Calculated properties

* lanthanum lutetium scandium oxide (LaLuSc2O6) (space group P4/mmm): LAK (remark: doubtful: it includes the strain energy of another functional's geometry) formation enthalpy -3.5 eV per atom
* tantalum carbide (Ta4C3) (space group R3m): r²SCAN (remark: doubtful: it includes the strain energy of another functional's geometry) formation enthalpy -0.7 eV per atom
* Ga-Ni compound Ga3Ni2 (space group P-3m1): PBE formation enthalpy -0.4 eV per atom
* Bi3Te2Se (space group P3m1): r2SCAN+D4 (remark: doubtful: it includes the strain energy of another functional's geometry) formation enthalpy -0.3 eV per atom
* Cu2Ni (space group I4/mmm): PET-OMat-S (machine-learned potential) formation enthalpy 0.0 eV per atom
* HgMgSe2 (space group P3m1): PBE+D3(BJ) (remark: doubtful: it includes the strain energy of another functional's geometry) formation enthalpy -0.7 eV per atom
* Ga3PAs2 (space group Cc): PBE formation enthalpy -0.4 eV per atom
* strontium magnesium chloride (SrMgCl4) (space group P4/mmm): PBEsol formation enthalpy -2.0 eV per atom
* tin cadmium zinc oxide (SnCd3Zn2O6) (space group P3m1): PBEsol (remark: doubtful: it includes the strain energy of another functional's geometry) formation enthalpy -1.1 eV per atom
* tungsten molybdenum carbide (W2MoC3) (space group P-6m2): PW91 (remark: doubtful: it includes the strain energy of another functional's geometry) formation enthalpy -0.2 eV per atom
* CuAu2AgSn4 (space group P2/m): PBEsol formation enthalpy -0.1 eV per atom
* Pd2PSb2I (space group P21): PBEsol formation enthalpy -0.3 eV per atom